Computed values

Compound, Symmetry, Case, Method, Calculated band gap Eg [eV], expt.
ZnIn2SnP4, Amm2, -, HSE06, 0.7, -
cubic Ni2SiGe, "Fm-3m, no. 225", at 4 GPa, LDA, 0.0, -
tetragonal LuFeGa5 intermetallic, "P4/mmm, no. 123", -, HSE06, 0.0, -
Ti, P6/mmm, -, HSEsol, 0.0, "Ti (P63/mmc): band gap 0 eV (a metal, no gap)"